Simulation summary

Task: estimate the r2SCAN with half a core hole result for an O atom (neighbours Ga at 1.87 Å (which has 4 O), In at 2.09 Å (6 O), In at 2.13 Å (5 O), Zn at 2.31 Å (5 O)) in amorphous InGaZnO4 (defect-free, quenched sample 7, rearranged to a lower form, 1 eV broadening, energy scale calibrated to ZnO's measured peak) (remark: such values missed their lab check; a learned potential made the glass).
Answer: oxygen K-edge XAS onset (0.25 Mb cross-section threshold) 532.28 eV, center of gravity of the O K-edge absorption from 528 to 548 eV 538.85 eV, X-ray absorption peak energy E_p (O K edge, 1st of 2 peaks) 534.0 eV and O K-edge absorption peak energy (2nd of 2 peaks) 538.4 eV

Task: estimate the rev-vdW-DF2 result for HN(CH3)2 on the Al/Co-terminated (110) surface of CoAl.
Answer: vibrational zero-point energy change accompanying adsorption 0.07 eV, net adsorbate charge (Bader partitioning of the electron density) 0.05 e, adsorption-induced work function change at a coverage of one adsorbate per 0.91 nm² -1.07 eV and highest harmonic vibrational frequency of the adsorbate 3307 1/cm

Q: What does DD-PBE0 on HSE06 geometries give for a W_i center in monoclinic hafnium(IV) oxide (charge +3, spin 1/2, about C1 symmetry, nucleus: W with 7 O at 2.03 to 2.28 Å and 1 Hf at 2.52 Å, part of the defect and with the most spin) (remark: transition-metal guests' couplings missed their lab check; much of the isotropic part may be the PAW potential's error; the PAW potential made test molecules' isotropic parts too large; the orbital term is left out, and may be large; the isotropic part lacks core polarization)?
A: The A_iso(¹⁸³W) is -48.5 MHz.

Q: What does PBEsol on r2SCAN geometries give for an extra Mo atom in amorphous SiOCN with 11% H (mean over cells' lowest sites) (remark: not checked against measurements; the glass is a bond-switching model)?
A: The (+/2+) level relative to the valence band maximum is 0.90 eV and the (0/+) level relative to the valence band maximum is 1.86 eV.

Task: estimate the LC-ωPBE-D3(BJ)/SMD//B3LYP-D4 result for water attack facilitated by H3PO4(aq) on the SiN_x model cluster Si(NHSiH3)(OH)2-NHSiH3 with rupture of the Si–N bond (3 further explicit waters, etchant at 1 mol/L, associative path) (remark: this method missed its lab check).
Answer: relative Gibbs energy of the pre-reactive complex (25 °C, separated reactants as zero) 20.1 kJ mol⁻¹, Gibbs energy of activation Δ‡G for TS1 measured from the isolated reactants (formation of the Si-O bond, 25 °C) 50.4 kJ mol⁻¹, Gibbs free energy of the first intermediate (adduct) relative to the separated reactants at 25 °C 32.8 kJ mol⁻¹, ΔG(separated reactants → adduct Int2) at 25 °C 26.7 kJ mol⁻¹, relative Gibbs energy of the third transition state (hydrogen transfer, 25 °C, separated reactants = 0) 30.7 kJ mol⁻¹ and Gibbs free energy of the third intermediate (adduct) relative to the separated reactants at 25 °C 3.2 kJ mol⁻¹

Task: estimate the optB88-vdW//rev-vdW-DF2 result for CH3C(CH)OH adsorbed on Al/Rh-terminated RhAl(110) (remark: the same calculation in rev-vdW-DF2 missed its lab check).
Answer: formation energy relative to CH4(g), H2O(g) and H2(g) 2.72 eV

Task: estimate the r2SCAN on HSE06 geometries result for the Va_Si–Cl_C complex in 4H-carborundum (4H polytype, charge +2, spin 3/2, on the hexagonal site of Si and the quasi-cubic site of C, about Cs symmetry, nucleus: Si with 4 C at 1.85 to 1.89 Å, 1.85 Å from the atom with the most spin, mean of 2 alike) (remark: a state with opposed spins is lower; the ground state is unsure; the isotropic part lacks core polarization).
Answer: isotropic hyperfine constant a(²⁹Si) 11.0 MHz and ²⁹Si dipolar hyperfine coupling T (A∥ = a_iso + 2T) 0.11 MHz

Q: What does r²SCAN give for Y on B's site in BN [F-43m] (neutral)?
A: The on-site IFC of Y (isotropic) is 37.9 eV/Å².

Q: What does rev-vdW-DF2 give for the band of the bend of OH bonded to Si (mixed with the motion of the slab's own bonds; Si-O stretch of OH bonded to Si; the 2nd highest in wavenumber of 3 such; one mode per cell) at the reacting site after the step O-H* + SiMe3Cl → O-SiMe3* + HCl on a-SiO2 surface at a coverage of 4.1 OH/nm² (1.5 nm² cell) (remark: such values missed their lab check in r2SCAN+rVV10; one small patch, and a learned potential made the glass; the product may have lower forms)?
A: The harmonic wavenumber is 1041 1/cm.

Q: What does HSE06 give for the Va_Sn–F_O complex in tetragonal rutile tin(IV) oxide (charge -2, spin 1/2, about C1 symmetry, nucleus: Sn with 6 O at 2.03 to 2.07 Å, 3.95 Å from the atom with the most spin)?
A: The integrated spin magnetization in the atom's Voronoi volume is 0.000 electrons.

Task: estimate the r2SCAN-D4//ωB97X-D3(BJ) result for the removal of OH from gaseous Y(OH)3 to leave Y(OH)2 (remark: not checked against measurements).
Answer: BDE(0 K) 5.15 eV

Q: What does rev-vdW-DF2 give for CH2CC adsorbed on W(110)?
A: The closest C(ads)–W(surf) contact is 2.02 Å, the longest intra-adsorbate C-C bond length is 1.44 Å and the r(C–H) within the adsorbate is 1.09 Å.

Task: estimate the ωB97X-D3(BJ) result for gaseous Nb(NMe2)4 (name: tetrakis(dimethylamido)niobium).
Answer: centre-to-ligand Nb–N distance 1.990 Å, smallest ∠(N–Nb–N) 109 deg and widest N–Nb–N angle 110 deg

Task: estimate the LDA result for perovskite-phase SrHfO3 ((110) film at +2% biaxial strain, space group Pnma, pseudocubic axes a ≤ b) (remark: the same calculation in r2SCAN+rVV10 missed its lab check; r2SCAN+rVV10 missed a lab check of how strain shifts anatase's soft mode).
Answer: frequency of the a-polarised soft phonon 215 1/cm, frequency of the soft mode polarized along b 215 1/cm, soft-mode frequency ω_s in the c direction 123 1/cm, proportion of the ionic dielectric response along a arising from the soft phonon 0.14, relative contribution of the soft mode to the lattice dielectric constant along b 0.14 and soft-mode fraction of the ionic dielectric tensor component ε_ion,cc 0.28

Q: What does LDA give for monoclinic P21/c Hf0.25Zr0.75O2 doped with 3.12% Ce on the cation sites (stress-free, one quasi-random Zr24Hf7CeO64 cell) (remark: not checked against measurements)?
A: The theoretical E_gap (counting any defect levels) is 2.3 eV.

Q: What does HSE06+rVV10 on r2SCAN+rVV10 geometries give for one Pt atom adsorbed on suspended graphene with an SW(55-77) defect (remark: the same calculation in r2SCAN+rVV10 missed its lab check)?
A: The E_ads at the most favorable site, referenced to the isolated atom, positive for binding is 2.32 eV, the transition-state energy relative to the isolated atom, for passage through the sheet is 2.38 eV, the ΔE at the most stable site, relative to an adatom on the defect-free sheet is -0.72 eV and the energy difference between the penetration transition state and an adatom on the pristine sheet, positive if the transition state is higher is 3.98 eV.